First-principles data

When a pair made of Si incorporated on the B sublattice and a vacancy on the N sublattice in cubic BN (charge +1, spin 1/2, about Cs symmetry, nucleus: B with 4 N at 1.55 to 1.56 Å, 2.47 Å from the atom with the most spin, mean of 2 alike) is calculated with DD-PBE0 on HSE06 geometries, the isotropic component of the boron-11 hyperfine interaction is 11.4 MHz, the dipolar hyperfine coupling T of ¹¹B (A∥ = a_iso + 2T) is 1.77 MHz, the ¹¹B nuclear quadrupole coupling eQV_zz/h is -0.15 MHz and the ∫(ρ↑ − ρ↓) dV over the atom's Voronoi cell is 0.014 electrons.